DFT results

Task: estimate the rev-vdW-DF2 result for an ordered monolayer of the thiol C8H18S (R-SH → RS* + ½ H2, R = octyl) on adsorbate-free TiC(100) (surface density 3.57 molecules per nm², 1 in each cell) (remark: this kind of calculation missed its lab check; such tilts were far too large).
Answer: polar angle of the tail axis measured from the substrate normal 54 °

Task: estimate the rev-vdW-DF2 result for an ordered monolayer of the aminosilane C16H37NSi (O-H* + R-SiMe2(NMe2) → O-SiMe2R* + HNMe2, R = dodecyl) on hydroxylated (1̄11) surface of monoclinic HfO₂, with 2.3 terminal and 2.3 bridging OH per square nanometre (surface density 2.29 molecules per nm², 1 in each cell) (remark: this kind of calculation missed its lab check; such tilts were far too large).
Answer: polar angle of the tail axis measured from the substrate normal 66 °